Simulation summary

Compound & Space group & System & Method & Remark & Result \\
\hline
Hg4PbMg2S7 & R3m & - & DFT (LDA) & - & electron band mass 0.09 m0 \\
NiAg9Ta2 & P4/mmm & - & HISS & doubtful & maximum local spin moment 1.857 μB \\
OsPt6Ni & P4/mmm & - & PBEsol+DMFT & - & largest screened d-shell local moment in the paramagnetic phase 0.441 μB; largest instantaneous d-shell magnetic moment 1.045 μB; quasiparticle mass renormalisation 1.397 \\
C5FeO5 & C2/c & P = 0.5 GPa & DD-PBE0 & - & calculated direct gap Eg,dir 6.739 eV \\
VSiP & P4/nmm & constrained to the TaSiP lattice & DFT (r2SCAN) & - & average nearest-neighbor distance ⟨dNN⟩ 2.554 Å; average distance from the V site to its 9 nearest neighbors 2.640 Å \\
SnTe2 & Fd-3m & - & rSCAN & - & N(E) within ~0.4 eV of EF 0.574 states/eV per atom \\
AlLuH6 & R-3m & - & DFT-PBEsol & - & volume per atom 8 Å³/atom \\
HfCrRuAl & F-43m & +0.8% biaxial strain in the (111) plane & r²SCANh & - & maximum local spin moment 3.414 μB \\